DFT results

crystal & space group & case & functional & E_vac − E_CBM [eV] & experiment \\
\hline
(10-11)-oriented KPO2NH surface & No. 148 & O (out of O2N) termination above H, PNH, ON (out of O2N) and O, from the bulk band edges & HSE06 hybrid DFT & 1.5 & - \\
(1 0 1)-oriented tetragonal MoSrO4 surface & - & O termination above O, Mo and O, from the bulk band edges & r2SCAN meta-GGA & 5.0 & - \\
Y3WO7 & C2221 & (110) surface, ending in half a plane of O over 2 O and Y, from the bulk band edges & HSE06 hybrid DFT & 3.2 & - \\
(0 0 1)-oriented WLuO4Cl surface & No. 2 & O termination above W, from the bulk band edges & r2SCAN meta-GGA & 4.7 & - \\
(2 0 -1)-oriented Ga2Cu2SeS3 surface & No. 5 & Cu termination above S, from the bulk band edges & r2SCAN meta-GGA & 4.1 & - \\
(0 0 1)-oriented Cd2HgMgS4 surface & No. 121 & half a plane of Cd termination above 2 S, from the bulk band edges & r2SCAN+rVV10 & 4.3 & - \\
(0 1 0)-oriented NaAu(CN3S2)2·3H2O surface & No. 2 & N termination above N and NH, from the bulk band edges & HSE06 hybrid DFT & 3.7 & - \\
Pd3(AsO4)2 & P-1 & (11-1) surface, ending in O over O and As, from the bulk band edges & HSE06 hybrid DFT & 4.6 & - \\
(1 0 1)-oriented ZnMgSi2P4 surface & No. 82 & half a plane of P termination above Zn, from the bulk band edges & r2SCAN meta-GGA & 4.5 & - \\
(10-11)-oriented NiFeTi2Sb2 surface & No. 160 & Fe termination above Ti, from the bulk band edges & r2SCAN meta-GGA & 2.7 & - \\
(10-11)-oriented ScAgSe2 surface & No. 164 & half a plane of Ag termination above Se, from the bulk band edges & HSE06 hybrid DFT & 4.2 & - \\
(10-14)-oriented MgTi2P3O12 surface & No. 167 & O termination above TiO, from the bulk band edges & HSE06 hybrid DFT & 4.7 & - \\
WMoS4 & P-6m2 & (0001) surface, ending in S over Mo, from the bulk band edges & HSE06 hybrid DFT & 4.2 & - \\
(0 0 1)-oriented TiO5S surface & No. 62 & O termination above Ti, from the bulk band edges & HSE06 hybrid DFT & 4.0 & - \\
BaSnS3 & Pnma & (001) surface, ending in half a plane of S over Sn, S, Ba, S, S, Ba, S, Sn and 2 S, from the bulk band edges & HSE06 hybrid DFT & 4.9 & - \\
(2 1 0)-oriented rock-salt ZnO surface & - & ZnO termination above ZnO, from the bulk band edges & HSE06 hybrid DFT & 3.3 & ZnO (P63mc): electron affinity = 4.5 eV \\